Calculated properties

With r2SCAN+rVV10, we obtain for the reaction N-H* + AlMe2Cl → N-AlMe2* + HCl (first ligand exchange) on β-phase Si3N4(0001) at coverages of 6.0 NH2 nm⁻² and 6.0 NH nm⁻² (simulation box cross-sectional area: 1.50 nm2) a length of the newly formed Al–N bond in the product of 1.88 angstrom.